Ge-doped cubic BN (F-43m) with 6.25% of the B sites substituted (5.3×10²¹ cm⁻³), periodic array of neutral dopants, at the undoped r2SCAN lattice, no spin-orbit coupling by HSE06 on r2SCAN geometries (remark: this method missed its lab check; the Fermi level is uncertain) → Fermi energy measured from the top of the valence band 6.588 eV
wurtzite CdSe (P63mc) with Ga on 6.25% of the Cd sites (1.1×10²¹ cm⁻³), periodic array of neutral dopants, at the undoped r2SCAN+rVV10 lattice, no spin-orbit coupling by LAK on r2SCAN geometries (remark: the same calculation in HSE06 missed its lab check; the Fermi level is uncertain) → Fermi energy measured from the top of the valence band 2.551 eV, shift of the absorption edge to higher energy 1.161 eV
orthorhombic MgZnO$_{2}$ (Pmc2₁) doped with Ga at 3.12% of the Mg sites, i.e. 6.6×10²⁰ Ga per cm³, ordered alloy, periodic array of neutral dopants, at the undoped r2SCAN lattice, no spin-orbit coupling by TASK on r2SCAN geometries (remark: the same calculation in HSE06 missed its lab check) → Fermi energy measured from the top of the valence band 4.314 eV, shift of the absorption edge to higher energy 0.541 eV, electron optical effective mass 0.462 mₑ, bare plasma frequency ω$_{p}$ 1.41 eV
ZnS in the cubic F-43m structure with 3.12% of the Zn atoms replaced by Al (8.0×10²⁰ cm⁻³), periodic array of neutral dopants, at the undoped r2SCAN lattice, no spin-orbit coupling by HSE06 on r2SCAN geometries (remark: this method missed its lab check; the Fermi level is uncertain; the sampled k-points may miss some valleys) → Fermi energy measured from the top of the valence band 4.331 eV, shift of the absorption edge to higher energy 1.075 eV
SrTiO$_{3}$ in the cubic Pm-3m structure with 1.23% of the O atoms replaced by F (6.2×10²⁰ cm⁻³), periodic array of neutral dopants, at the undoped r2SCAN lattice, no spin-orbit coupling by LAK on r2SCAN geometries (remark: the same calculation in HSE06 missed its lab check; forms that distort the whole host were lower) → Fermi energy measured from the top of the valence band 2.673 eV, electron optical effective mass 0.771 mₑ, bare plasma frequency ω$_{p}$ 1.05 eV
niobium-doped β-Ga$_{2}$O$_{3}$ (C2/m) at a doping level of 6.3×10²⁰ cm⁻³ (1.67% of the gallium sites), periodic array of neutral dopants, site beside 6 O, at the undoped r2SCAN lattice, site symmetry m, no spin-orbit coupling by DFT-r2SCAN (remark: the same calculation in HSE06 missed its lab check; the band is ill-defined, so it's taken as rigid; dopant states pin the Fermi level, so the carrier count is an estimate) → Fermi energy measured from the top of the valence band 3.782 eV, shift of the absorption edge to higher energy 0.823 eV
cubic In$_{2}$O$_{3}$ (Ia-3) doped with 1.9×10²¹ cm⁻³ Ce (6.25% of the In sites), periodic array of neutral dopants, site beside 6 O, at the undoped r2SCAN lattice, site symmetry 2, no spin-orbit coupling by HSE06 on r2SCAN geometries (remark: this method missed its lab check; another form is close in energy, and other methods may prefer it; dopant states pin the Fermi level, so the carrier count is an estimate) → Fermi energy measured from the top of the valence band 3.484 eV, shift of the absorption edge to higher energy 0.897 eV
InSb (F-43m) with Te replacing 1.56% of the Sb atoms (2.3×10²⁰ cm⁻³), periodic array of neutral dopants, at the undoped r2SCAN+rVV10 lattice, no spin-orbit coupling by DFT-r2SCAN (remark: the same calculation in HSE06 missed its lab check; the sampled k-points may miss some valleys) → Fermi energy measured from the top of the valence band 0.943 eV, shift of the absorption edge to higher energy 0.883 eV, electron optical effective mass 0.164 mₑ, bare plasma frequency ω$_{p}$ 1.38 eV
bulk ZnO (P63mc) in which vanadium occupies 6.25% of the zinc positions (impurity density 2.6×10²¹ cm⁻³), periodic array of neutral dopants, at the undoped r2SCAN lattice, no spin-orbit coupling by TASK on r2SCAN geometries (remark: the same calculation in HSE06 missed its lab check; the band is ill-defined, so it's taken as rigid; the Fermi level is uncertain; dopant states pin the Fermi level, so the carrier count is an estimate) → Fermi energy measured from the top of the valence band 3.553 eV, shift of the absorption edge to higher energy 1.670 eV